DFT results

With r²SCANh, we obtain for orthorhombic ordered ZnTe0.5S0.5 (space group Pna2_1) an atomic volume of 23.7 Å³ per atom. Calculations on monoclinic Na2NiHfO4 (space group P2/c) with r²SCAN+U yield a maximum local magnetic moment of 1.69 μB, a μ_0M_s of 0.00 T and an energy by which FM order is favored over the best competing order of -1 meV per magnetic atom. With DFT-r2SCAN, we obtain for LaCu2Be2C (space group I4/mmm) a bulk elastic modulus of 105 GPa. With DFT-r2SCAN, we obtain for an orthorhombic Hf2TaAl(110) slab (space group Cmcm) a vacuum work function of 3.90 eV. With DFT-r2SCAN, we obtain for the (001) surface of ReRuOsB6 (space group Ama2) a surface energy σ of 3.04 J/m2. Calculations on orthorhombic SnP (space group Cmcm) with DFT-r2SCAN yield an rms group velocity of electrons at the Fermi energy of 11.13 10⁵ m/s, a ħω_p,a of 8.59 eV, an unscreened plasma frequency along b of 1.67 eV and a ħω_p,c of 8.67 eV. Calculations on tetragonal K6SrBi (space group P4/nmm) with DFT-r2SCAN yield a density ρ of 1.65 g/cc, an energy above the convex hull of competing phases of 32 meV per atom, a crystal binding energy relative to isolated atoms of 1.45 eV/atom and a total DOS at the Fermi energy of 0.49 per eV per atom. With DFT-r2SCAN, we obtain for a cubic TiFeSb(100) slab (space group F-43m) a vacuum work function of 3.31 eV.